{"compound": "gaseous HfCl3(acac)", "system": "name: (acetylacetonato)trichlorohafnium", "method": "r²SCAN-D4//ωB97X-D3(BJ)", "remark": "not checked against measurements", "IE_v [eV]": 9.26, "adiabatic IP [eV]": 9.06, "EA_vert [eV]": 1.29, "adiabatic electron affinity Eea [eV]": 1.81, "vertical photodetachment energy of the anion [eV]": 2.21}
{"compound": "gaseous GeMe3Br", "system": "name: bromotrimethylgermane", "method": "ωB97M-V//ωB97X-D3(BJ)", "remark": "not checked against measurements", "IE_v [eV]": 9.79, "adiabatic IP [eV]": 9.46}
{"compound": "gaseous HCO", "system": "name: formyl radical", "method": "ωB97M-V//ωB97X-D3(BJ)", "remark": "not checked against measurements", "IE_v [eV]": 9.45, "adiabatic electron affinity Eea [eV]": 0.35, "vertical photodetachment energy of the anion [eV]": 0.64}
{"compound": "gaseous AuMe", "system": "name: methylgold", "method": "PBE0-D3(BJ)//ωB97X-D3(BJ)", "remark": "not checked against measurements", "IE_v [eV]": 9.40, "adiabatic IP [eV]": 9.33, "EA_vert [eV]": 0.54, "adiabatic electron affinity Eea [eV]": 0.62, "vertical photodetachment energy of the anion [eV]": 0.70}
{"compound": "gaseous AsFBr2", "system": "name: dibromofluoroarsine", "method": "CCSD(T)//ωB97X-D3(BJ)", "IE_v [eV]": 10.53}
{"compound": "gaseous PtO3", "system": "name: platinum trioxide", "method": "CCSD(T)//ωB97X-D3(BJ)", "remark": "not checked against measurements", "IE_v [eV]": 11.23, "EA_vert [eV]": 2.86, "adiabatic electron affinity Eea [eV]": 3.18, "vertical photodetachment energy of the anion [eV]": 3.21}
{"compound": "gaseous AlMe(Me-amd)", "system": "name: (N,N'-dimethylacetamidinato)(methyl)aluminium", "method": "CCSD(T)//ωB97X-D3(BJ)", "remark": "not checked against measurements", "IE_v [eV]": 5.98, "adiabatic IP [eV]": 4.94, "EA_vert [eV]": 0.14, "adiabatic electron affinity Eea [eV]": 0.43, "vertical photodetachment energy of the anion [eV]": 0.79}
{"compound": "gaseous In(tBu)3", "system": "name: tris(tert-butyl)indium", "method": "r²SCAN-D4//ωB97X-D3(BJ)", "remark": "not checked against measurements", "IE_v [eV]": 7.10, "adiabatic IP [eV]": 6.44, "adiabatic electron affinity Eea [eV]": 0.81, "vertical photodetachment energy of the anion [eV]": 1.30}
{"compound": "gaseous BCl3(AsH3)", "system": "name: (arsine)trichloroboron", "method": "CCSD(T)//ωB97X-D3(BJ)", "remark": "not checked against measurements", "IE_v [eV]": 10.43, "AEA (anion consists of loosely bound fragments) [eV]": 1.87, "vertical detachment energy (VDE) of the anion as a loosely bound fragment complex [eV]": 5.08}
{"compound": "gaseous Ni(CO)2", "system": "name: dicarbonylnickel", "method": "PBE0-D3(BJ)//ωB97X-D3(BJ)", "remark": "not checked against measurements; the double hybrid and the other functionals disagree", "IE_v [eV]": 7.87, "EA_vert [eV]": 0.47, "adiabatic electron affinity Eea [eV]": 0.67, "vertical photodetachment energy of the anion [eV]": 0.83}
{"compound": "gaseous PtBr2(CO)", "system": "name: dibromo(carbonyl)platinum", "method": "ωB97M-V//ωB97X-D3(BJ)", "remark": "not checked against measurements", "IE_v [eV]": 9.62, "adiabatic IP [eV]": 9.49, "EA_vert [eV]": 2.63, "adiabatic electron affinity Eea [eV]": 3.23, "vertical photodetachment energy of the anion [eV]": 3.69}
{"compound": "gaseous GeCl2I", "system": "name: dichloroiodogermyl radical", "method": "ωB97M-V//ωB97X-D3(BJ)", "remark": "not checked against measurements", "IE_v [eV]": 9.09, "adiabatic IP [eV]": 8.16, "adiabatic electron affinity Eea [eV]": 3.85}